formula, space group, system, functional, remark, result
Sr6IrO, P-31m, +0.8% uniaxial strain along [0001], DFT-PBEsol, -, calculated VBM–CBM gap 0.00 eV
Ga4NP2As, P3m1, -, GFN1-xTB (tight binding), -, V/N 20.5 A^3/atom
Ti2InGa, P4/mmm, -, vdW-DF2, -, Debye characteristic temperature from elastic data 342.3 K
SrPd2SnP, I4mm, -1.2% biaxial strain in the (001) plane, DFT-r2SCAN, -, V/N 20.4 A^3/atom
SnP, Cmc21, -, rev-vdW-DF2, -, V/N 26.4 A^3/atom
InAl3P3Sb, Pmm2, -, PBEsol0, -, calculated VBM–CBM gap 2.09 eV
Cu3BrI2, Imm2, -, DFT-r2SCAN, -, polycrystalline shear wave velocity 1.627 km s⁻¹; Debye characteristic temperature from elastic data 184.5 K
Cd5HgS3Te3, Cm, -, Stillinger-Weber (force field), without LO-TO splitting, highest Γ-point phonon frequency 355 1/cm